Simulation summary

## Y₂AlSb (Amm2)
r2SCAN+rVV10 results
shortest Al–Sb bond length: 2.82 angstrom
shortest Y–Al bond length: 2.98 angstrom

## Rb₄Sc₃PaSe₈ (R3̄m)
r2SCAN+rVV10 results
heat of formation: -1.77 eV/atom

## Y2NiAl8 (P4/mmm)
DFT (r2SCAN) results
400–700 nm absorption cross section per volume of a sphere in water in the small-particle limit: 10 μm²/μm³
700–1350 nm absorption cross section per volume of a sphere in water in the small-particle limit: 5.3 μm²/μm³

## Y₆AgIn₃ (P2₁/m)
DFT (r2SCAN) results
unscreened plasma frequency: 1.56 eV
RMS Fermi velocity: 1.87 ×10⁵ m/s
ρ_0λ product: 41.5 ×10⁻¹⁶ Ω m²
minimum unscreened plasma frequency: 1.35 eV
ω_p,max: 1.76 eV
ρλ product along the best axis: 33.5 ×10⁻¹⁶ Ω m²

## PdAuZnAl (P4mm)
DFT (r2SCAN) results
volume per atom: 14.9 A^3/atom

## Y₄CrGa₁₂ (Im3̄m)
DFT (r2SCAN) results
Y 4d contribution to N(E_F) in states per eV per Y atom: 0.43
Cr 3d contribution to N(E_F) in states per eV per Cr atom: 0.63
Ga 4s contribution to N(E_F) in states per eV per Ga atom: 0.042
Ga 4p contribution to N(E_F) in states per eV per Ga atom: 0.22

## CrMnPt₂ (Pmmm)
DFT (r2SCAN) results
shortest Cr–Pt bond length: 2.72 angstrom
shortest Mn–Pt bond length: 2.72 angstrom

## Sr3Al11 (Immm)
DFT (r2SCAN) results
K_0: 56 GPa

## Zr₂NbPt₉ (P4/mmm)
DFT (r2SCAN) results
calculated band gap: 0.00 eV

## NiCu₉Au₂ (P1̄)
DFT (r2SCAN) results
nickel 3d occupation number per atom: 9.0
centre of gravity of the occupied Ni 3d states with respect to the Fermi energy: -1.34 eV
copper 3d occupation number per atom: 9.8
centre of gravity of the occupied Cu 3d states with respect to the Fermi energy: -2.82 eV
gold 5d occupation number per atom: 9.7
centre of gravity of the occupied Au 5d states with respect to the Fermi energy: -5.23 eV

## Mo₂Ni₅Ir₂ (P1̄)
DFT (r2SCAN) results
colour parameter L*: 85
a* coordinate in CIELAB color space: 0.00
yellowness (b*): -1
colour coordinate C* (CIELAB): 1

## C₆H₄KNO₃ (P2₁/c)
hybrid DFT (HSE06) results
calculated band gap: 2.63 eV

## CsLiHfF₆ (P3̄1c)
DFT (r2SCAN) results
electron band mass: 0.61 m_e

## DyNi3Al9 (R32)
DFT (r2SCAN) results
imaginary part of the interband dielectric function at 0.5 eV: 25
imaginary part of the interband dielectric function at 0.75 eV: 13
imaginary part of the interband dielectric function at 1 eV: 17
imaginary part of the interband dielectric function at 1.25 eV: 20
imaginary part of the interband dielectric function at 1.5 eV: 22
imaginary part of the interband dielectric function at 2 eV: 21

## Cs₂KCr₂Br₇ (I4/mmm)
r2SCAN+U+rVV10 results
average volume of cesium atoms by Bader partitioning: 38.0 Å³
average volume of potassium atoms by Bader partitioning: 23.0 Å³
average volume of chromium atoms by Bader partitioning: 12.0 Å³
average volume of bromine atoms by Bader partitioning: 36.5 Å³

## K₃Cu₃Ta₂Se₈ (C2/c)
r2SCAN+rVV10 results
valence-band separation E_v1 − E_v2: 0.00 eV

## Co₂Ni₃As₂ (Ibam)
DFT (r2SCAN) results
average volume of cobalt atoms by Bader partitioning: 10.4 Å³
average volume of nickel atoms by Bader partitioning: 10.6 Å³
average volume of arsenic atoms by Bader partitioning: 14.3 Å³

## ZrCuAu₂Zn₂ (P3̄m1)
DFT (r2SCAN) results
zirconium 4d occupation number per atom: 3.3
centre of gravity of the occupied Zr 4d states with respect to the Fermi energy: -2.42 eV
copper 3d occupation number per atom: 9.8
centre of gravity of the occupied Cu 3d states with respect to the Fermi energy: -2.84 eV
gold 5d occupation number per atom: 9.6
centre of gravity of the occupied Au 5d states with respect to the Fermi energy: -5.28 eV

## CaIr₄Ga₆ (I4̄2m)
DFT (r2SCAN) results
average volume of calcium atoms by Bader partitioning: 13.6 Å³
average volume of iridium atoms by Bader partitioning: 22.8 Å³
average volume of gallium atoms by Bader partitioning: 15.6 Å³

## Sr₆AsN₂Cl₃ (C2/m)
r2SCAN+rVV10 results
electron band mass: 0.59 m_e

## Ca2Mg(BO3)2 (R-3m)
DFT (r2SCAN) results
ρ_calc: 3.18 g/cm^3

## NaY(CN2)2 (Pbcn)
r2SCAN + spin-orbit coupling results
hole-band spin splitting: 0.00 meV
linear spin-splitting coefficient for holes: 0.00 eV Å
energy separation of the spin-split conduction bands: 0.00 meV
linear spin-splitting coefficient of the conduction band: 0.00 eV Å

## TlUBr4 (C2/c)
r2SCAN+U results
average volume of thallium atoms by Bader partitioning: 32.3 Å³
average volume of uranium atoms by Bader partitioning: 21.3 Å³
average volume of bromine atoms by Bader partitioning: 36.5 Å³

## Mg2VN3 (C2/c)
r2SCAN shifted to the HSE06 gap results
n(0): 2.72
ε_inf: 7.39
n at 589 nm: 3.22
birefringence Δn at long wavelengths: 0.429
birefringence (λ = 589 nm): 1.077
direct optical absorption onset E_onset at 1 μm⁻¹: 1.80 eV

## Ba2ZnBiAs (Cmc21)
r2SCAN+rVV10 results
barium 5p occupation number per atom: 6.0
centre of gravity of the occupied Ba 5p states with respect to the Fermi energy: -13.76 eV
zinc 3d occupation number per atom: 10
centre of gravity of the occupied Zn 3d states with respect to the Fermi energy: -7.47 eV
bismuth 6s occupation number per atom: 1.8
centre of gravity of the occupied Bi 6s states with respect to the Fermi energy: -10.24 eV

## beta-AuSe
DFT (r2SCAN) results
real part of the relative permittivity at 633 nm: 12
imaginary part of the dielectric function at 633 nm: 6.8

## CaMg₄Ge₂ (P4₂/mnm)
DFT (r2SCAN) results
Mg NQCC (absolute value): 3.37 MHz
highest Mg NQR frequency: 0.904 MHz
electric field gradient (EFG) V_zz at germanium nuclei: -4.52 ×10²¹ V/m²
η_Q(Ge): 0.83
Ge NQCC (absolute value): 21.4 MHz
highest Ge NQR frequency: 3.37 MHz

## Mg2TiSn (P4/mmm)
DFT (r2SCAN) results
DOS at E_F: 0.27 per eV per atom

## Ca3Sn2O7 (Cmc21)
DFT (r2SCAN) results
electron effective mass along c: 0.40 m_e
electron mass parallel to the b-axis: 0.43 m_e
m_e* along a: 0.58 m_e

## Ba₈SrPt₄ (C2/m)
DFT (r2SCAN) results
Ba 5d contribution to N(E_F) in states per eV per Ba atom: 0.46
Sr 4d contribution to N(E_F) in states per eV per Sr atom: 0.86
Pt 5d contribution to N(E_F) in states per eV per Pt atom: 0.036

## Cu₃AuZn₂ (C2/c)
DFT (r2SCAN) results
N(E_F) including spin-orbit coupling: 0.33 per eV per atom

## Rb₂TeI₄Br₂ (C2/m)
r2SCAN+rVV10 results
heat of formation: -0.98 eV/atom